| Crystal | Case | Functional | Remark | Result |
|---|---|---|---|---|
| O vacancy with added 2 F near the interface of amorphous HfO2 on monolayer WSe2 | 2.0 Å into the a-HfO2 from interface 1 | HSE06+D3(BJ) | one site in one model; not checked against measurements | binding energy (positive if bound) relative to 2 free F atoms (charge 0 before and after) 12.95 eV |
| O vacancy with 2 added F atoms near the amorphous Al2O3/bixbyite In2O3(001) interface | 5.2 Å into the a-Al2O3 from interface 1 | DFT (r2SCAN) | one site in one model; a nearby site is lower; a lower state of another sort isn't counted; a lower structure may be missing; not checked against measurements | binding energy (positive if bound) relative to 2 free F atoms (Fermi level at the VBM of bixbyite In2O3) 7.76 eV; binding energy (positive if bound) relative to 2 free F atoms (Fermi level at mid-gap of bixbyite In2O3) 9.43 eV; binding energy (positive if bound) relative to 2 free F atoms (Fermi level at the CBM of bixbyite In2O3) 11.09 eV |
| oxygen vacancy with 2 incorporated fluorine atoms near the interface of amorphous Al2O3 on amorphous InGaZn4O7 | 1.9 Å into the a-Al2O3 from interface 1 | DFT (r2SCAN) | one site in one model; a lower structure may be missing; not checked against measurements | binding energy (positive if bound) relative to 2 free F atoms (Fermi level at the VBM of amorphous InGaZn4O7) 6.52 eV; binding energy (positive if bound) relative to 2 free F atoms (Fermi level at mid-gap of amorphous InGaZn4O7) 7.85 eV; binding energy (positive if bound) relative to 2 free F atoms (Fermi level at the CBM of amorphous InGaZn4O7) 9.17 eV |
| oxygen vacancy with 2 incorporated fluorine atoms near the interface of amorphous Al2O3 on amorphous InGaZnO4 | 0.6 Å into the a-Al2O3 from interface 1 | HISS | one site in one model; a lower structure may be missing; includes a wider rearrangement of the stack; not checked against measurements | binding energy (positive if bound) relative to 2 free F atoms (Fermi level at the VBM of amorphous InGaZnO4) 2.41 eV; binding energy (positive if bound) relative to 2 free F atoms (Fermi level at mid-gap of amorphous InGaZnO4) 5.96 eV; binding energy (positive if bound) relative to 2 free F atoms (Fermi level at the CBM of amorphous InGaZnO4) 9.51 eV |
| oxygen vacancy with 2 incorporated fluorine atoms near the interface of amorphous HfO2 on amorphous InGaZn4O7 | 1.8 Å into the a-HfO2 from interface 1 | DFT (r2SCAN) | one site in one model; the defect moves or rebonds away from this site; a lower structure may be missing; not checked against measurements | binding energy (positive if bound) relative to 2 free F atoms (Fermi level at the VBM of amorphous InGaZn4O7) 5.35 eV; binding energy (positive if bound) relative to 2 free F atoms (Fermi level at mid-gap of amorphous InGaZn4O7) 6.67 eV; binding energy (positive if bound) relative to 2 free F atoms (Fermi level at the CBM of amorphous InGaZn4O7) 8.00 eV |
| an O vacancy with added 2 F near the interface of amorphous HfO2 on amorphous In3GaZn2O8 | 0.5 Å into the amorphous In3GaZn2O8 from interface 2 | hybrid DFT (HSE06) | one site in one model; the defect moves or rebonds away from this site; a lower structure may be missing; not checked against measurements | binding energy (positive if bound) relative to 2 free F atoms (Fermi level at the VBM of amorphous In3GaZn2O8) 3.79 eV; binding energy (positive if bound) relative to 2 free F atoms (Fermi level at mid-gap of amorphous In3GaZn2O8) 6.05 eV; binding energy (positive if bound) relative to 2 free F atoms (Fermi level at the CBM of amorphous In3GaZn2O8) 8.31 eV |
| regular Si-Si bond with added 2 F near the interface of SiO2 on Si(001) (model 2) | 1.9 Å from interface 1 on the Si side | HISS | one site in one model; not checked against measurements | binding energy (positive if bound) relative to 2 free F atoms (charge +2 before and after) 9.18 eV; binding energy (positive if bound) relative to 2 free F atoms (charge 0 before and after) 9.69 eV; binding energy (positive if bound) relative to 2 free F atoms (Fermi level at the VBM of Si) 9.69 eV; binding energy (positive if bound) relative to 2 free F atoms (Fermi level at mid-gap of Si) 9.69 eV; binding energy (positive if bound) relative to 2 free F atoms (Fermi level at the CBM of Si) 9.69 eV |
| oxygen vacancy with 2 incorporated fluorine atoms near the interface of amorphous HfO2 on amorphous InGa3Zn2O8 | 0.7 Å into the a-InGa3Zn2O8 from interface 1 | DFT (r2SCAN) | one site in one model; a nearby site is lower; a lower state of another sort isn't counted; a lower structure may be missing; not checked against measurements | binding energy (positive if bound) relative to 2 free F atoms (Fermi level at the VBM of amorphous InGa3Zn2O8) 5.22 eV; binding energy (positive if bound) relative to 2 free F atoms (Fermi level at mid-gap of amorphous InGa3Zn2O8) 6.93 eV; binding energy (positive if bound) relative to 2 free F atoms (Fermi level at the CBM of amorphous InGa3Zn2O8) 8.64 eV |